First-principles data

V2CSi(11-20) surface (space group R-3m, No. 166), 5.7 Å thick layer
functional: r2SCAN meta-GGA
surface energy: 2.4 J m⁻²

ordered CdS0.75Se0.25(010) surface (space group Cm, No. 8), 10.6 Å thick layer
functional: PBE+D3
ionisation energy: 5.9 eV

SiGe3C2O2S2 (space group P1, No. 1)
functional: MACE-MPA-0 (machine-learned potential)
shear sound speed (polycrystalline): 2.982 km s⁻¹
θD from elastic constants: 379.3 K

BiSb3Se4Te2, 2D slab
functional: rev-vdW-DF2
calculated maximum gap around the Fermi energy: 0.865 eV
calculated energy separation between the highest filled and lowest empty states: 0.865 eV

ScGaAlN3 (space group P3m1, No. 156), Cd_{Ga} defect (site 2 of 2), 1/6 substitution
functional: DFT-LDA
remark: doubtful: it includes the strain energy of another functional's geometry
substitution energy E_sub: 3.7 eV

Fe5Rh4Co (space group P4/m, No. 83)
functional: DFT (PBEsol)
remark: doubtful: the average over energy may be far from the value at the Fermi level itself, and can even change the other way
D(E) averaged from about 0.4 eV below to about 0.4 eV above EF: 0.943 states/eV per atom
spin polarization near the Fermi level: -56.99 %

wurtzite InN (space group P63mc)
functional: MS2
calculated energy separation between the highest filled and lowest empty states: 0.000 eV

Mg3CdCu8 (space group P-4m2)
functional: r2SCAN meta-GGA
lattice constant a: 4.942 Å
lattice parameter c: 6.930 Å

TiSiC2(11-20) surface (space group P63mc, No. 186), 4.8 Å thick layer
functional: DFT (PBE)
ionisation energy: 4.2 eV

Pb3ZrTi2O9 (space group P4mm), neutral O vacancy (site 4 of 6), 30-atom cell, from the pure elements
functional: DFT (PBE)
energy of formation: 5.1 eV

Sb2S3 (space group Pnma, No. 62), 2D slab, 1 monolayer
functional: PBE+D3(BJ)
mean NN distance: 2.527 Å
geometric thickness (center to center of the outermost atoms): 5.141 Å
lattice constant a: 3.824 Å
b: 10.59 Å

Hf2CN(110) surface (space group P4/mmm, No. 123), 9.1 Å thick layer
functional: DFT (PBEsol)
D(E) averaged from about 0.2 eV below to about 0.2 eV above EF: 0.184 states/eV per atom

CuI (space group P3m1, No. 156), 2D slab, 1 monolayer
functional: DFT-LDA
conduction band minimum below the vacuum level: 2.7 eV
experimental value: CuI (F-43m): electron affinity = 3 eV

In5GaTe6, sheet
functional: r2SCAN meta-GGA
ΔEf: -0.5 eV atom⁻¹

Nb, thin (001)-oriented layer, t ≈ 12 Å, outermost Nb atoms replaced with Mo
functional: DFT (PBE)
mean NN distance: 2.746 Å
geometric thickness (center to center of the outermost atoms): 9.299 Å
separation between a replacement atom and the closest atom in the rest of the thin film: 2.675 Å

CdI2, 2D slab, +1% in-plane biaxial strain
functional: DFT (PBEsol)
conduction band minimum below the vacuum level: 3.9 eV

Si2CGe (space group Pmc21, No. 26)
functional: PBE+D3
calculated electronic band gap: 0.0 eV

PbSe (space group Cmcm)
functional: HSE06@PBE
calculated lowest direct bandgap: 1.171 eV
experimental value: PbSe (rocksalt, Fm-3m): smallest direct gap = 0.29 eV (300 K)

Ti2CoNiSi2 (space group Pmn21)
functional: DFT (PBEsol)
remark: doubtful: the average over energy may be far from the value at the Fermi level itself, and can even change the other way
D(E) averaged from about 0.4 eV below to about 0.4 eV above EF: 0.702 states/eV per atom

TiNiGe2(100) surface (space group Pmn21, No. 31), 9.7 Å thick layer
functional: DFT (PBEsol)
electron work function: 4.3 eV

ordered Sn0.75Ge0.25Se (space group R3m, No. 160)
functional: PET-OMat-S (machine-learned potential)
ΔEf: -0.4 eV atom⁻¹

ordered Mg0.5Zn0.5Te(11-20) surface (space group P3m1, No. 156), 8.8 Å thick layer
functional: DFT (PBEsol)
conduction band minimum below the vacuum level: 3.4 eV

Al3Ag (space group Pm-3m), (111) surface, 4.7 Å film
functional: PET-OMAD-S (machine-learned potential)
surface energy: 0.7 J m⁻²

Pb2Si2Ge3C (space group Fmm2, No. 42)
functional: DFT (PBEsol)
D(E) averaged from about 0.4 eV below to about 0.4 eV above EF: 0.323 states/eV per atom